{"formula": "LaPt5", "sg": "P6/mmm", "xc": "r2SCAN", "C11 [GPa]": 281, "C12 [GPa]": 144, "C13 [GPa]": 138, "C33 [GPa]": 359, "C44 [GPa]": 75.7}
{"formula": "Pt2CuGe", "sg": "P4/mmm", "xc": "r2SCAN", "Ge 4p PDOS per atom integrated over occupied states": 2.8, "band center ε_4p − E_F of occupied Ge states [eV]": -5.48}
{"formula": "ScMnP", "sg": "P-62m", "xc": "r2SCAN", "bulk elastic modulus [GPa]": 115}
{"formula": "C8H6O5Zn", "sg": "Pca21", "xc": "r2SCAN+rVV10 shifted to the HSE06 gap", "direct absorption onset at α = 1 μm⁻¹ [eV]": 4.66, "calculated excess of the optical onset over the energy gap [eV]": 0.00, "direct absorption onset at α = 10 μm⁻¹ [eV]": 4.77, "α_direct at λ = 589 nm [per μm]": 0.00, "limiting efficiency of a 0.5-micrometre-thick solar cell based on the direct absorption spectrum [%]": 0.0}
{"formula": "SrNiTiS3", "sg": "P21/m", "xc": "r2SCAN", "C46 [GPa]": 0.3}
{"formula": "La3Ag11", "sg": "Immm", "xc": "r2SCAN", "La 5d PDOS per atom integrated over occupied states": 2.3, "band center ε_5d − E_F of occupied La states [eV]": -2.25, "La 4f PDOS per atom integrated over occupied states": 0.1, "band center ε_4f − E_F of occupied La states [eV]": -2.10, "Ag 4d PDOS per atom integrated over occupied states": 9.8, "band center ε_4d − E_F of occupied Ag states [eV]": -5.00}
{"formula": "orthorhombic Hf2AsPS2", "sg": "Imm2", "xc": "r2SCAN", "reflectivity at 450 nm [%]": 42, "reflectivity at 550 nm [%]": 40, "reflectivity at 633 nm [%]": 35, "reflectivity at 650 nm [%]": 34}
{"formula": "hexagonal KCoCl3", "sg": "P6_3/mmc", "xc": "r2SCAN+U", "average Bader volume per K atom [Å^3]": 23.0, "average Bader volume per Co atom [Å^3]": 10.3, "average Bader volume per Cl atom [Å^3]": 30.0}
{"formula": "trigonal Tl3Mg2VF9", "sg": "P-3m1", "xc": "r2SCAN+U", "n-type DOS effective mass [mₑ]": 0.67, "effective density of states in the conduction band at 300 K [cm⁻³]": 1.4e+19, "spacing of the two lowest conduction bands in the spin channel of the CBM [eV]": 1.14, "absolute energy difference between the majority- and minority-spin conduction band edges [eV]": 0.08, "hole DOS mass m_dh [mₑ]": 32, "N_V (300 K) [cm⁻³]": 4.6e+21}
{"formula": "tetragonal La2MgPt3Ge4", "sg": "P-4m2", "xc": "r2SCAN", "absolute value of the nuclear quadrupole coupling constant of magnesium [MHz]": 3.25, "maximum magnesium nuclear quadrupole resonance (NQR) frequency [MHz]": 0.975}
{"formula": "trigonal KVAsI6", "sg": "P312", "xc": "r2SCAN+U+rVV10", "energy offset ΔE to the next same-spin valence band [eV]": 0.01}
{"formula": "monoclinic BaRh3As2", "sg": "C2/m", "xc": "r2SCAN", "As 4p PDOS per atom integrated over occupied states": 3.7, "band center ε_4p − E_F of occupied As states [eV]": -4.20}
{"formula": "cubic Cs2CdMnCl6", "sg": "Fm-3m", "xc": "r2SCAN+U+rVV10", "avg. spin mag. moment per Mn (own + induced) [μB]": 5}
{"formula": "Sr2WN3", "sg": "P-1", "xc": "r2SCAN", "bulk elastic modulus [GPa]": 88}
{"formula": "Mg6SeS5", "sg": "C2/m", "xc": "HSE06", "calculated smallest direct band-gap energy E_g,dir [eV]": 3.62, "calculated band gap with SOC [eV]": 3.47}
{"formula": "orthorhombic Sc2Zn5Al", "sg": "Amm2", "xc": "r2SCAN", "spectral extent of optical hyperbolicity [eV]": 0.00, "average interband ε₂ between 800 and 2500 nm": 40}
{"formula": "tetragonal SrY2PdO5", "sg": "P4/mbm", "xc": "r2SCAN", "effective mass of holes in the a–b plane [mₑ]": 2.7, "m*_h,∥c [mₑ]": 2.5}
{"formula": "rhombohedral Pa2PuO7", "sg": "R-3m", "xc": "r2SCAN", "energy offset ΔE to the next same-spin valence band [eV]": 0.24}
{"formula": "monoclinic Cs3RbV2O7", "sg": "C2/m", "xc": "r2SCAN", "n-type DOS effective mass [mₑ]": 3.9, "effective density of states in the conduction band at 300 K [cm⁻³]": 1.9e+20, "E_CB2 − E_CB1 [eV]": 0.00, "hole eff. mass [mₑ]": 12, "hole DOS mass m_dh [mₑ]": 9.5, "N_V (300 K) [cm⁻³]": 7.3e+20}
{"formula": "MgGa2F6", "sg": "C2/c", "xc": "r2SCAN with spin–orbit coupling", "VB spin splitting [meV]": 0.00, "spin-splitting coefficient α_VB [eV Å]": 0.00, "spin-orbit-induced spin splitting in the conduction band [meV]": 0.00, "spin-splitting parameter α of the conduction band [eV Å]": 0.00}
{"formula": "cubic KUO3", "sg": "Pm-3m", "xc": "HSE06", "calculated smallest direct band-gap energy E_g,dir [eV]": 3.77}
{"formula": "orthorhombic Ce3Pt5Si", "sg": "Imma", "xc": "r2SCAN", "density of electronic states at ε_F [per eV per atom]": 1.07}
{"formula": "tetragonal Sc3Au2", "sg": "P4/mbm", "xc": "r2SCAN", "C11 [GPa]": 123, "C12 [GPa]": 101, "C13 [GPa]": 81.8, "C33 [GPa]": 122, "C44 [GPa]": 39.1, "C66 [GPa]": 39.8}
{"formula": "tetragonal Y2CuGa", "sg": "P4/mmm", "xc": "r2SCAN", "nearest-neighbour bond length d(Y–Cu) [Å]": 3.06, "nearest-neighbour bond length d(Y–Ga) [Å]": 3.06}